Simulation summary

| formula | space group | case | method | result |
|---|---|---|---|---|
| CoSn2 (cobalt distannide) | I4/mcm | uniaxially strained by +3% along [100], zero transverse strain | SevenNet-0 (machine-learned potential) | strain energy Es 5.391 meV/atom; uniaxial stress σ (positive in tension) 2.914 GPa |
| Bi2Te3-type diindium tritelluride | - | - | BEEF-vdW | DOS within ~0.2 eV of EF 0.303 states/eV per atom; E − E(F-43m) 35.22 meV/atom |